At the r²SCAN level, Ga3AlP2As2 (space group R3m) (+1% biaxial strain in the (11-20) plane) shows a strain component in the direction normal to (11-20) of -0.502 %.
According to r²SCAN, MgLaCuP2 (space group P3m1) ((11-20)-plane biaxial strain: -1.6%) has a strain component in the direction normal to (11-20) of 1.072 %.
According to r²SCAN, InBiO2 (space group P63/mmc) ((11-20)-plane biaxial strain: -1.2%) has a strain component in the direction normal to (11-20) of 1.389 %.
At the HSE level, NiAs-type BaO (space group P63/mmc) (-1% biaxial strain in the (11-20) plane) shows a strain component in the direction normal to (11-20) of 0.887 %.
According to r²SCAN, wurtzite cadmium telluride ((11-20)-plane biaxial strain: +0.75%) has a strain component in the direction normal to (11-20) of -0.732 %.
At the HSE level, In2Al3P4Sb (space group R3m) ((11-20)-plane biaxial strain: +2%) shows a strain component in the direction normal to (11-20) of -1.160 %.
According to r²SCAN, SrAg5 (space group P6/mmm) (+3% biaxial strain in the (11-20) plane) has a strain component in the direction normal to (11-20) of -2.827 %.
According to r²SCAN, Ti2CuAl3 (space group R-3m) ((11-20)-plane biaxial strain: +2.25%) has a strain component in the direction normal to (11-20) of -1.021 %.
At the r²SCAN level, δ-Pd2Al3 ((11-20)-plane biaxial strain: -1%) shows a strain component in the direction normal to (11-20) of 0.765 %.